First-principles data

wurtzite-type GaN substituted with magnesium on 6.25% of the cation sites and compensating nitrogen vacancies on 2.08% of the nitrogen sites, zero external stress, single Ga45Mg3N47 SQS cell, lowest-lying free (unconstrained) switching path found, 48-f.u. cell / HSE06 on r2SCAN+rVV10 geometries / calculated band gap (at the transition state) 2.02 eV
gas-phase ion-pair formation e⁻ + GaMe(tBu) → Ga(tBu)⁺ + CH3⁻ + e⁻ / ωB97M-V//ωB97X-D3(BJ) (remark: not checked against measurements) / thermochemical threshold energy at 0 K 8.19 eV
Al [Fm-3m], Ar on Al's site at the 1/2⟨110⟩ edge dislocation, Burgers vector 1/2⟨110⟩, line along ⟨112⟩, glide plane (111), one defect per 9.8 Å of line / PBEsol / distance from Ar to its nearest atom (at the core) 2.89 Å / Löwdin charge of Ar (at the core) 0.27 e / distance of its best site from the core's centre 1.6 Å / excess Voronoi volume of its best site in the clean core 7.5 %
TiCl4 adsorbate on a (111) diamond face whose top carbon atoms each carry one hydrogen atom, molecular adsorbate, areal density 1.14 nm⁻² / r2SCAN+rVV10 (remark: not checked against measurements; the gap nearly closes, so it's sensitive to the cell and method) / adsorption energy (negative if bound) -0.42 eV